Q: What does rev-vdW-DF2 give for W(CH3NCH2) on tetragonal WSi2(112) with Si termination?
A: The shortest adsorbate-to-substrate W–Si bond distance is 2.48 Å, the minimum W(ads)-W(surf) bond distance is 3.11 Å, the shortest adsorbate-to-substrate C–Si bond distance is 1.93 Å, the largest C-H bond length inside the adsorbate is 1.11 Å, the tungsten–nitrogen bond length in the adsorbate is 1.97 Å and the largest C-N bond length inside the adsorbate is 1.46 Å.

Q: What does HSE06 on r²SCAN geometries give for an O atom (bonded to 1 Ga and 2 Zn at 1.88 to 1.93 Å) in a-InGaZnO4 model prepared by cooling at 3 K/ps (sample 3, generated by quenching, no defect introduced) (remark: such values missed their lab check; a learned potential made the glass)?
A: The ¹⁷O C_Q is 4.42 MHz.

Q: What does harmonic transition-state theory on rev-vdW-DF2 give for the reaction AlBrI3* → AlI3* + Br* on Al-terminated Al3Ti(110) (remark: this method missed its lab check on barriers)?
A: The log10(kf/s⁻¹) at 200 °C is 2.9, the log10(kf/s⁻¹) at 300 °C is 4.6, the log10(kf/s⁻¹) at 400 °C is 5.8 and the log10 of the reverse rate constant in s⁻¹ at 300 °C, per site at unit coverages is -4.0.

Q: What does HSE06-D3(BJ)//r²SCAN+rVV10 give for the reaction [C5H9O2]* + HfCp(NMe2)3 → NMe2* + [C5H9O2]Hf(C5H5)(NMe2)2 (HfCp(NMe2)3 = (cyclopentadienyl)tris(dimethylamido)hafnium) at a full inhibitor layer of pivalic acid (bound by tBuCOOH + NH2* → C5H9O2* + NH3; 3.4 per nm²), less one molecule per cell, on amorphous Si3N4 with 4.3 NH2 and 4.3 NH per nm² (1.16 nm² cell) (remark: not checked against measurements; from a constrained structure, not a true saddle; its edge-sharing tetrahedra may be unusually reactive; one patch of a glass that a learned potential made; the slab has a lower form)?
A: The energy of the transition state with respect to the separated reactants is 3.83 eV and the activation barrier relative to the adsorbed state is 4.70 eV.

Q: What does PBEsol + dilute-defect thermodynamics give for a V_{Al} center in Al5W (P6_322, #182) (Al site, Wyckoff 2b) (remark: not checked against measurements)?
A: The effective energy of formation of the defect at low temperature, stoichiometric crystal is 1.76 eV.

Task: estimate the HSE06 on r²SCAN geometries result for an O atom (bonded to 3 Ga at 1.89 to 1.91 Å) (the higher in coupling of 2 such) in amorphous In-Ga oxide (In:Ga = 1:5) (defect-free, quenched sample 1) (remark: such values missed their lab check; a learned potential made the glass).
Answer: ¹⁷O C_Q 6.21 MHz

Q: What does PBE0-D3(BJ)//ωB97X-D3(BJ) give for F-atom loss on electron ionization of gaseous SnFBr2 (products: SnBr2⁺ + F + 2 e⁻) (remark: not checked against measurements)?
A: The thermodynamic energy threshold E_thr at 0 K is 12.33 eV.

Task: estimate the r²SCAN result for a self-supporting film (orientation (110), thickness 1.09 nm) of Ir (Fm-3m, #225) (8 atomic planes, ordered array of 9.5 F adatoms per nm² on the upper surface, at 300 K, current flow in the [1-10] direction, resolved by projecting onto atom-centered spheres) (remark: magnetic here, unlike the bulk, perhaps spuriously; functionals differ widely on its moments).
Answer: fraction of the ballistic conductance carried by layer 6 from the top 9.3 %, fraction of the ballistic conductance carried by layer 7 from the top 13.8 % and fraction of the ballistic conductance carried by layer 8 from the top 16.2 %

Q: What does a collision-limit estimate on r²SCAN-D4//PBE0-D3(BJ) give for the gas-phase reaction Al(iBu)Cl2 → AlCl2 + iBu (remark: not checked against measurements)?
A: The log10 k∞ (s⁻¹), upper bound, 200 °C is -14.2, the log10 k∞ (s⁻¹), upper bound, 300 °C is -8.3 and the log10 k∞ (s⁻¹), upper bound, 400 °C is -4.1.

Task: estimate the rev-vdW-DF2 result for SiClOCH(CH2N(CH3)2)(CH3) adsorbed on Ni/Si-terminated NiSi(010) (axes b < a < c) (remark: some starts fell apart, so it may be short-lived).
Answer: Bader net charge Q_ads -0.24 e, Δφ on adsorption at 1.16 nm² per adsorbate -1.04 eV and harmonic ν_max of the adsorbate 3051 1/cm

Q: What does B2GP-PLYP-D3(BJ)//ωB97X-D3(BJ) give for the gas-phase dissociative ionization e⁻ + Mo(PhEt)(CO)2 → Mo(CO)2⁺ + PhEt + 2 e⁻ (PhEt: ethylbenzene) (remark: not checked against measurements)?
A: The thermodynamic energy threshold E_thr at 0 K is 10.55 eV.

Q: What does r²SCAN+rVV10 give for HBr/α-cristobalite SiO2(101), single-silanol density 4.9 nm⁻² (adsorbed as the whole molecule, 0.61 per square nanometre) (remark: this method missed its lab check)?
A: The electronic adsorption energy ΔE_ads, exothermic negative is -0.40 eV.

Q: What does RPBE//rev-vdW-DF2 give for C2H4/Mo5Si3(110) (Si-terminated) (remark: the same calculation in rev-vdW-DF2 missed its lab check on binding energies)?
A: The harmonic Gibbs free energy of adsorption at 10 Pa and 200 °C is 0.33 eV, the harmonic Gibbs free energy of adsorption at 10 Pa and 300 °C is 0.58 eV and the harmonic Gibbs free energy of adsorption at 10 Pa and 400 °C is 0.82 eV.

Task: estimate the r²SCAN result for chlorine interstitial (Cl_i) in a-In-Ga-Zn-O with In:Ga:Zn = 2:1:2 (charge -1, as a chloride ion, with Cl bonded to Zn at 2.53 Å, In at 2.57 Å, Zn at 2.66 Å) (remark: a learned potential made the glass).
Answer: highest harmonic vibrational frequency of the defect atoms (host fixed) 245 1/cm and Bader charge on that Cl atom -0.69 e

Task: estimate the PBEsol result for (11-29)[1-100] symmetric tilt grain boundary in hcp Ru (remark: the same calculation in r2SCAN missed its lab check).
Answer: σGB (grain boundary energy) 2.294 J m⁻²

Task: estimate the ωB97X-D3(BJ) result for gaseous GeCl2(PH3)⁺ (doublet, cation of: dichloro(phosphine)germanium).
Answer: Hirshfeld charge on Ge 0.44 e, Hirshfeld atomic charge of each Cl -0.02 e, Hirshfeld fragment charge q(phosphine) 0.60 e, Hirshfeld spin density on Ge 0.58, Hirshfeld atomic spin population of each Cl 0.14 and Hirshfeld spin on the phosphine ligand 0.14

Q: What does BEEF-vdW on rev-vdW-DF2 geometries give for an ordered monolayer of the thiol C4H10S (R-SH → RS* + H*, R = butyl, H* on a surface anion) on bare monoclinic HfO2(-111) (2.29 molecules per nm², 1 per cell) (remark: not checked against measurements)?
A: The ΔE_rxn per molecule (vs uncoated surface + gas, negative if favourable) is -1.24 eV.

Task: estimate the r²SCAN result for an O monovacancy close to the am-Al2O3/beta-Ga2O3(-201) heterointerface (3.4 Å from interface 2 in a-Al2O3, coordinated by 3 Al) (remark: one site in one model; a metastable level in HSE06; the same calculation in HSE06 missed its lab check).
Answer: (+1/0) charge transition level above the VBM of β-Ga2O3 2.88 eV

Q: What does a collision-limit estimate on PBE0-D3(BJ) give for the gas-phase reaction GaMe3(NH2Me) → GaMe3 + MeNH2 (remark: not checked against measurements)?
A: The log10 k∞ (s⁻¹), upper bound, 200 °C is 9.6, the log10 k∞ (s⁻¹), upper bound, 300 °C is 11.0 and the log10 k∞ (s⁻¹), upper bound, 400 °C is 12.0.

Task: estimate the HSE06 result for an I_{C} center in 3C-SiC (F-43m, #216) (net charge +3 e) (remark: from a small supercell, whose images affect the defect strongly).
Answer: I–Si distance to the 4 nearest Si neighbors 2.38 Å and harmonic iodine–silicon stretch constant for the 4 closest silicon atoms 11.2 eV/Å²

Task: estimate the r²SCAN-D4//ωB97X-D3(BJ) result for the gas-phase dissociative electron attachment e⁻ + GeH3(NiPr2) → GeH2(NiPr2) + H⁻ (remark: not checked against measurements).
Answer: thermodynamic energy threshold E_thr at 0 K 2.47 eV

Task: estimate the ωB97M-V//ωB97X-D3(BJ) result for the gas-phase dissociative ionization e⁻ + WSF4 → WSF3⁺ + F + 2 e⁻ (remark: not checked against measurements).
Answer: thermodynamic energy threshold E_thr at 0 K 13.41 eV

Task: estimate the HSE06-D3(BJ)//r²SCAN+rVV10 result for the reaction H* + H* → H2(g) (recombinative desorption) at the two atoms of one dimer (Si-H and Si-H) on H-covered Si0.5Ge0.5(001)-2×1 (2.46 nm² cell) (remark: not checked against measurements; one random arrangement of the alloy).
Answer: reaction energy ΔEr to the isolated products 2.13 eV, reaction energy ΔE before by-product desorption, products adsorbed 2.06 eV and desorption energy of the gaseous product 0.07 eV

Q: What does B2GP-PLYP-D3(BJ)//ωB97X-D3(BJ) give for the NH3⁺ + TiF3 + 2e⁻ fragmentation channel of gas-phase TiF3(NH3) under electron impact (remark: not checked against measurements)?
A: The thermodynamic energy threshold E_thr at 0 K is 11.09 eV.